Simulation summary

The reaction MoO2(acac)2 → C10H13MoO6* + H* (by C-H scission, on the surface's metal atoms; MoO2(acac)2 = bis(acetylacetonato)dioxomolybdenum) at a full inhibitor layer of aniline (bound by aniline → C6H6N* + ½ H2; 4.5 per nm²) on pristine TiN(100) (supercell area 1.78 nm², p_gas = 10 Pa) was studied in transition-state theory on rev-vdW-DF2//r2SCAN+rVV10 (remark: not checked against measurements; from a constrained structure, not a true saddle; its electronic state is in doubt; with estimated vibrations), where its Arrhenius activation energy of the reaction from the adsorbed state (250 °C) equals 3.50 eV, its log10 of the rate constant of the reaction from the adsorbed state in s⁻¹ (250 °C) equals -24.7 and its log10 of the reaction probability per collision (250 °C) equals -38.8.
The reaction Ru(cymene)(chd·H)* + H2 → Ru(chd·H)(H2)* + cymene (with further changes of bonds) on amorphous SiO2 surface with 4.1 OH per nm², after Ru(cymene)(chd) adsorption via H transfer from O-H* to chd, giving O-Ru(cymene)(chd·H)* (1.45 nm² of surface per supercell) was studied in r2SCAN+rVV10 (remark: not checked against measurements; a lower path may exist; one patch of a glass that a learned potential made; the precursor's own reaction is doubtful; the saddle covers only part of the step; the slab has a lower form), where its activation barrier (from the adsorbed state) equals 1.35 eV and its transition-state energy (relative to the separated reactants) equals 1.21 eV.
Within HSE06-D3(BJ)//r2SCAN+rVV10, the reaction O-H* + ZrCp(NMe2)3 → O-Zr(C5H5)(NMe2)2* + HNMe2 (ZrCp(NMe2)3 = (cyclopentadienyl)tris(dimethylamido)zirconium) at a full inhibitor layer of (dimethylamino)trimethylsilane (bound by SiMe3(NMe2) + H* → SiC3H9* + C2H7N; 2.5 per nm²) on amorphous HfO2 with 6.7 OH per nm² (1.19 nm² cell) (remark: not checked against measurements; a surface atom is drawn up, over an unknown barrier; one patch of a glass that a learned potential made) is found to have a reaction energy (from the separated reactants to the adsorbed products) of 0.37 eV.
The reaction HfCp(NMe2)3 → C11H22HfN3* + H* (by C-H scission; HfCp(NMe2)3 = (cyclopentadienyl)tris(dimethylamido)hafnium) at a full inhibitor layer of butyl(dimethylamino)dimethylsilane (bound by SiMe2(nBu)(NMe2) → SiC8H20N* + ½ H2; 2.0 per nm²), less one molecule per cell, on W (110), bare (supercell area 1.48 nm², p_gas = 10 Pa) was studied in transition-state theory on optB88-vdW//r2SCAN+rVV10 (remark: not checked against measurements; from a constrained structure, not a true saddle; the top may be a constrained point on the way into the layer; with estimated vibrations), where its log10 of the rate constant of the reaction from the adsorbed state in s⁻¹ (250 °C) equals 6.6 and its log10 of the reverse rate constant in s⁻¹ (250 °C) equals 2.8.
Within transition-state theory on r2SCAN+rVV10, the reaction HfCp(NMe2)3 → Hf(NMe2)3* + C5H5* (HfCp(NMe2)3 = (cyclopentadienyl)tris(dimethylamido)hafnium) on Ru(0001) with a (2×2) overlayer of 0.25 ML O in hcp hollow sites (supercell area 1.01 nm², p_gas = 10 Pa) (remark: this method missed its lab check on sticking probabilities; crowded by its periodic images; from a constrained structure, not a true saddle; the adsorbed molecule has a nearly broken bond; the product can fall back, so it assumes a further step that takes 1 s; with estimated vibrations) is found to have a log10 of the net rate per site in s⁻¹, ignoring competing reactions (150 °C) of 3.7, a log10 of the net rate per site in s⁻¹, ignoring competing reactions (250 °C) of 3.8, a log10 of the net rate per site in s⁻¹, ignoring competing reactions (350 °C) of 3.2 and a log10 of the net rate per site in s⁻¹, ignoring competing reactions (450 °C) of 0.4.
Within optB88-vdW//r2SCAN+rVV10, TiBr4 adsorbed on a full inhibitor layer of butanethiol (bound by BuSH → C4H9S* + ½ H2; 6.1 per nm²), less one molecule per cell, on Cu (111), bare (1.48 nm² of surface per supercell) (remark: not checked against measurements) is found to have a molecular adsorption energy (negative if bound) of -0.97 eV.